DFT results

monoclinic Sc$_{4}$AlInN$_{6}$ in C2/m / BLYP / Sc$_{2}$InN$_{3}$–Sc$_{2}$AlN$_{3}$ mixing energy (P$\bar{3}$m1 endmembers as reference): 28.16 meV per atom